r²SCAN gives ZnCu3MgCa in P-6m2, No. 187 a √⟨v_F²⟩ of 8.58 10⁵ m/s.
r²SCAN predicts that sodium cuprate(III) in Cmcm, No. 63 has a ρ_calc of 3.82 g/cm^3, an energy above the convex hull of competing phases of 9 meV/atom and a cohesive energy of 3.81 eV/atom.
r2SCAN fit to orders, Monte Carlo predicts that CrAsO4 in Cmmm (transition: Néel) has a T_N from exchange constants fitted to spin-configuration energies of 72 K.
PBEsol gives SnGaBa in P6_3/mmc, No. 194 a ρ_calc of 5.90 g/cm^3 and a DOS at the Fermi level of 0.49 per eV per atom.
r²SCAN gives Ga3Pd4Mg in Im-3m, No. 229 an E_f of -0.7 eV/atom.
r²SCAN gives Cd3Ba2Sb4 in C222, No. 21 a net magnetization of 0.0 μ_B/atom.
r2SCAN+rVV10 gives Ga3Hg in Pm-3m, No. 221 a net magnetization of 0.0 μ_B/atom.
r2SCAN+rVV10 predicts that CrP2 in Pnnm has a net magnetization of 0.0 μ_B/atom.
anisotropic Eliashberg theory in PBEsol predicts that NiLa in Cmcm, No. 63 has an anisotropic Eliashberg Tc of 1.4 K.
r²SCAN predicts that ZrCs4Te3Se in Pnma, No. 62 has a computed bandgap of 2.7 eV.
r2SCAN+rVV10 gives AlReTh in Imm2, No. 44 a cell volume per atom of 20 Å³/atom.
PBEsol gives Cu15Mg6Li15Sb4 in P-3m1, No. 164 a ρ_calc of 4.49 g/cm^3 and a DOS at the Fermi level of 0.24 per eV per atom.
r2SCAN+rVV10 gives Re2TlCsO8 in R-3, No. 148 (remark: without LO-TO splitting) a highest optical phonon frequency at Γ of 992 cm-1.
PBEsol gives NiLaP in P6_3/mmc, No. 194 a ρ(300 K) of 34 micro-ohm cm.
r²SCAN gives GeMoAsTe2 in P-3m1, No. 164 an electron density-of-states effective mass of 2.65 mₑ, a lightest principal electron mass of 0.56 mₑ, a vertical energy gap from the conduction band edge to the next band up of 0.00 eV, a hole DOS mass of 2.03 mₑ, a smallest principal effective mass of holes of 1.36 mₑ and a splitting between the top two valence bands at the VBM of 0.14 eV.
r2SCAN+D4 gives BiLiO2 in Ibam, No. 72 a smallest principal effective mass of holes of 0.50 mₑ, a maximum eigenvalue of the hole effective-mass tensor of 38.96 mₑ, a splitting between the top two valence bands at the VBM of 0.36 eV and an average in-plane hole effective mass of 0.73 mₑ.
r2SCAN+rVV10 predicts that BaHBr in P4/nmm has an E_f of -1.7 eV/atom.
HSE06 predicts that CuLaO3 in Pnma, No. 62 has a computed lowest direct bandgap of 1.12 eV.
DD-r2SCANH with spin-orbit coupling gives lead orthosilicate in C2, No. 5 an excess of the smallest direct bandgap over the fundamental bandgap at the DD-r2SCANH level of 0.19 eV.
r²SCAN predicts that NiYAsO in P4/nmm, No. 129 has a ρ_calc of 6.40 g/cm^3, an energy above the convex hull of competing phases of 19 meV/atom, a cohesive energy of 5.64 eV/atom and a DOS at the Fermi level of 0.37 per eV per atom.
r2SCAN+rVV10 gives RhMgLu2 in Fm-3m, No. 225 a net magnetization of 0.0 μ_B/atom.
HSE06 gives ordered K1.5Na0.5WO4 in P-3m1, No. 164 a computed lowest direct bandgap of 6.46 eV.
r2SCAN+rVV10 predicts that Rb2TaNbN4 in I-4 has an E_f of -1.1 eV/atom.
strained cells' stresses (r2SCAN+rVV10) predicts that LiI in P4/nmm (temperature: 300, bands: hse06, carriers: holes, doping: 19) has a longitudinal elastic modulus (AMSET input) of 17 GPa.